Simulation summary

When V3Mo5 (P4/mmm) is calculated with DFT-PBEsol (remark: doubtful: two programs disagree under PBEsol), the n at 589 nm is 3.755, the absorption index k at 589 nm is 3.548 and the absorption index k at 193 nm is 2.644. We ran DFT (r2SCAN) on SbNiF6 (R-3) (P = 6 GPa) and found that its n at 589 nm is 2.033, its absorption index k at 589 nm is 1.016 and its absorption index k at 193 nm is 0.595. When Ta3Mo5 (R32) is calculated with DFT-PBEsol (remark: doubtful: two programs disagree under PBEsol), the n at 589 nm is 3.704 and the absorption index k at 589 nm is 4.586. When Sb2Te2Se (Immm) is calculated with DFT (r2SCAN) (remark: doubtful), the n at 589 nm is 3.983.